First-principles data

- ScSb3Se4Te2 (Cm), neutral Sb interstitial, 30-atom cell, from the pure elements: PET-OMat-S+D3(BJ) (machine-learned potential) formation energy 1.87 eV
- LiSbSe2 (P4/nmm, No. 129): MACE-MPA-0+D3(BJ) (machine-learned potential) lowest optical phonon at the zone centre (negative if imaginary) 12.53 cm⁻¹
- tetragonal Fe2As (P4/nmm), (100) surface, 9.2 Å film: GGA-PBE surface energy 1.30 J/m²
- LiAg3 intermetallic (Fmmm, No. 69): GGA-PBE density of states within about 0.4 eV of the Fermi level 0.291 states/eV per atom
- Ni2GeSi (P21/m), (010) surface, 5.0 Å film: GGA-PBE (remark: doubtful: it includes the strain energy of another functional's geometry) surface energy 1.60 J/m²
- titanium tin selenide TiSn2Se6 (P-3m1, No. 164), neutral Sn-on-Ti antisite defect (Sn_Ti), 36 atoms per supercell, pure elements as reference: vdW-DF-cx (remark: doubtful: it includes the strain energy of another functional's geometry) formation energy 2.48 eV
- RhSb3 (Im-3), (110) surface, 9.8 Å film: r²SCAN mean distance to the nearest neighbour 2.577 Å, distance between the film's outermost nuclei 8.813 Å, shortest distance between two atoms 2.486 Å
- vanadium tin sulfide VSn4S10 (C2/m, No. 12), 2D slab, 1-layer slab: PBE+D3(BJ) (remark: doubtful) work function 5.96 eV
- rubidium nickel chloride RbNiCl3 (P6_3/mmc, No. 194): DFT-LDA magnetic moment 0.40 μB per atom
- LiAg intermetallic (R-3m, No. 166), (10-10) face, thickness t = 4.2 Å: GGA-PBEsol (remark: doubtful: it includes the strain energy of another functional's geometry) surface energy 0.89 J/m²
- scandium lutetium oxide ScLuO3 (C2/m, No. 12), (0 0 1) face, thickness t = 11.7 Å: MACE-MPA-0 (machine-learned potential) surface energy 0.85 J/m²
- InAl3As4 (R3m), neutral In-on-Al antisite (site 3 of 3), 32-atom cell, from the pure elements: DFT-LDA (remark: doubtful: it includes the strain energy of another functional's geometry) formation energy 0.33 eV
- rocksalt BaSe, (0 0 1) face, thickness t = 9.9 Å: PBE+rVV10L ionization energy 4.23 eV; vs measured: BaSe (cubic, Fm-3m): ionisation energy = 4.7 eV (298 K, photoelectric threshold)
- alpha-Ga2O3, Si-on-Ga substitution (Si_Ga), sublattice concentration 1/16: PET-OMAD-S (machine-learned potential) substitution energy -1.22 eV
- scandium tantalum oxide ScTaO4 (I-4m2, No. 119): GGA-PBEsol electron effective mass 0.48 electron masses
- rocksalt LiF, (1 1 0) face, thickness t = 4.3 Å: r²SCAN ionization energy 7.24 eV; vs measured: LiF (Fm-3m): ionisation energy = 12 eV (photoemission threshold, Eg + Ea)
- FeNi4 intermetallic (I4/m, No. 87), neutral Ni vacancy (V_Ni), 30-atom supercell, Fe-rich conditions: GGA-PBE formation energy 1.50 eV
- Ga2AlAs2Sb (Imm2, No. 44), (0 1 0) face, thickness t = 4.1 Å: PBEsol+D3(BJ) electron affinity 3.92 eV
- Ti2NbAl3 (P-3m1), (10-10) surface, 15.6 Å film: GGA-PBEsol surface energy 2.07 J/m²
- vanadium molybdenum tungsten oxide VMoW2O10 (Cm, No. 8): optB88-vdW (remark: doubtful: it includes the strain energy of another functional's geometry) energy of mixing from MoWO5 and VWO5 in the Amm2 structure -16.20 meV/atom
- Nb3W (Fm-3m): GGA-PBE density of states within about 0.4 eV of the Fermi level 1.045 states/eV per atom, highest zone-centre vibration of the computed cell 228.3 cm⁻¹, Drude plasma energy (mean over directions) 8.438 eV, resistivity times mean free path, ρλ (mean over directions) 4.931 10⁻¹⁶ Ω m², energy of mixing from Nb and W in the Im-3m structure -27.68 meV/atom
- hcp Mn (P6_3/mmc, No. 194), (0001) face, thickness t = 16.1 Å: GGA-PBEsol (remark: doubtful) work function 5.07 eV; vs measured: Mn (I-43m): work function = 3.83 eV (average of many determinations)
- indium aluminum nitride InAl3N4 (P3m1, No. 156), (11-20) face, thickness t = 6.4 Å: r²SCAN surface energy 1.86 J/m²
- PtNi2CuAl6 intermetallic (P3m1, No. 156), Si-on-Al substitution (Si_Al) (next to 6 Ni), sublattice concentration 1/18: PET-MAD-S 1.6 (machine-learned potential) substitution energy 0.46 eV